r2SCAN+D3(BJ)+SOC run on Zn3TeN4 in I-42m, tetragonal finished: formation energy = 0.12 eV per atom
TM run on K4HClBr2 in P2/m (remark: doubtful: it includes the strain energy of another functional's geometry) finished: formation energy = -1.52 eV per atom
DFT-HSE06 run on K2ZnCl4 in I4/mmm finished: formation energy = -1.73 eV per atom
SevenNet-0 (machine-learned potential) run on CaPdCl5 in C2/c finished: formation energy = -1.33 eV per atom
DFT (LDA) run on CsRbSrS2O8 in R3m, rhombohedral (remark: doubtful: it includes the strain energy of another functional's geometry) finished: formation energy = -2.40 eV per atom
MS2 run on CaMgAgGa in F-43m finished: formation energy = -0.26 eV per atom
DFT (LDA) run on V3PdCu in I4mm, tetragonal finished: formation energy = -0.11 eV per atom
OFR2 run on K2TiRuO6 in Fm-3m, cubic finished: formation energy = -1.95 eV per atom
TM run on ordered Hg0.2Cd0.8Se in R3m, rhombohedral (remark: doubtful: it includes the strain energy of another functional's geometry) finished: formation energy = -0.44 eV per atom
DFT (LDA) run on Zr3TeS3Se2 in Cm, monoclinic finished: formation energy = -1.49 eV per atom
DFT-r2SCAN run on RuCu7 in Fm-3m, cubic finished: formation energy = 0.15 eV per atom
N12 run on Sr2Zn3Al in Cm, monoclinic finished: formation energy = -0.15 eV per atom
optPBE-vdW run on ordered Sn3.5Si2.5C in R3m, rhombohedral finished: formation energy = 0.51 eV per atom
SevenNet-l3i5 (machine-learned potential) run on K4OBrI in I4mm, tetragonal finished: formation energy = -1.47 eV per atom
DFT (LDA) run on AgGa4AlTe8 in P-42m finished: formation energy = -0.28 eV per atom
rev-vdW-DF2 run on BaRh2Cu in R-3m, rhombohedral finished: formation energy = -0.08 eV per atom